First-principles data

At the PBEsol+D3(BJ) level, Cd2HgZnS4 [Pmm2] shows an average electron effective mass of 0.11 m_e.